First-principles data

Task: estimate the r2SCAN+rVV10 result for Cu1 F2 O6 S2 [P$\bar{1}$, #2].
Answer: elastic constant (C44) 16.6 GPa, elastic constant (C55) 14.7 GPa, elastic constant (C66) 20.5 GPa, elastic constant (C14) 6.1 GPa, elastic constant (C15) -0.2 GPa and elastic constant (C16) -2.1 GPa

Task: estimate the r2SCAN result for Fe3 Pd5 [Cmmm, #65].
Answer: elastic constant (C11) 247 GPa, elastic constant (C12) 144 GPa, elastic constant (C13) 155 GPa, elastic constant (C22) 238 GPa, elastic constant (C23) 154 GPa and elastic constant (C33) 228 GPa